Al9 Ba4 Sr1 (R3m) | PBE+D3 (remark: doubtful: it includes the strain energy of another functional's geometry) | energy of mixing from Sr5Al9 and Ba5Al9 in the R-3m structure -3.258 meV/atom
Ca4Li5Al3 (P2/m) | SevenNet-0 (machine-learned potential) | shear modulus (Hill average) 12.21 GPa | Young's modulus (Hill average) 31.70 GPa | highest zone-centre vibration of the computed cell 299.2 cm⁻¹ | energy of mixing from CaAl2 and CaLi2 in the Fd-3m structure -11.76 meV/atom | Poisson's ratio (Hill average) 0.298 | longitudinal speed of sound in a polycrystal 5.197 km/s